1. PdZr deposited on amorphous Al2O3: r²SCAN with HSE06 band edges (remark: a learned potential made the glass; doubtful) E_F − E_v at the interface 4.42 eV
2. zircon-structured ZrSiO4(101) with a Pd(001) overlayer: r²SCAN+rVV10 with HSE06 band edges E_c − E_F at the interface 3.55 eV
3. Cu3GeTe4 (space group I-42m): r²SCAN+rVV10 volume per atom 26 Å³/atom
4. tetragonal MoO2(101) deposited on cubic GaP(110): r²SCAN+rVV10 (remark: this method failed a lab check: work of separation) work of interfacial separation 0.981 J/m2